crystal & space group & system & method & remark & result \\
\hline
zinc-blende cadmium(II) telluride & F-43m, cubic & bands: hse06, direction: fastest, kelvin: 300, field: 20, length: 50, screening: 0.06 & ensemble Monte Carlo (on r²SCAN's valleys corrected by HSE06, with an input set by hand) & with an input chosen by hand & average electron velocity over the first 50 nm at 20 kV/cm 1.17 10⁷ cm/s; longitudinal electron mobility (∥ E, Monte Carlo) 860 cm²/(V s) \\
gamma-Sr₂GeSe₄ & - & - & ensemble Monte Carlo (on r²SCAN's valleys corrected by HSE06) & - & average electron velocity over the first 50 nm at 20 kV/cm 0.14 10⁷ cm/s; electron drift velocity at 20 kV/cm 0.142 10⁷ cm/s \\
CuMg₂AlTe₄ & I-42m, tetragonal & bands: hse06, direction: fastest, kelvin: 300, field: 20, length: 50, height: 0.33 & ensemble Monte Carlo (on r²SCAN's valleys corrected by HSE06, with an input set by hand) & with an input chosen by hand & average electron velocity over the first 50 nm at 20 kV/cm 0.92 10⁷ cm/s; longitudinal electron mobility (∥ E, Monte Carlo) 810 cm²/(V s) \\
AgCdAlTe₃ & C222₁, orthorhombic & bands: hse06, direction: fastest, kelvin: 300, field: 20, length: 50 & ensemble Monte Carlo (on r²SCAN's valleys corrected by HSE06) & - & average electron velocity over the first 50 nm at 20 kV/cm 1.34 10⁷ cm/s; longitudinal electron mobility (∥ E, Monte Carlo) 1300 cm²/(V s) \\